{"compound": "(10-10)-oriented AlN whose outermost Al atoms each carry one NH2 and whose outermost N atoms each carry one H", "system": "surface N atom (bonded to 2 H and Al, and to In of the adsorbate; accepting an H bond from N, donating 2 H bonds to N; 0.1 Å above the adsorbate-free surface's top heavy atom) beside intact adsorbed InMe3, coverage 1.08 per nm²", "method": "HSE06 ΔSCF on r2SCAN+rVV10 geometries", "remark": "its lab check passed, but had no case like this", "N 1s binding energy (referenced to the vacuum level of the adsorbate-free surface, calibrated to one measured line) [eV]": 402.37, "ΔE_B(N 1s) relative to the substrate line [eV]": 1.43}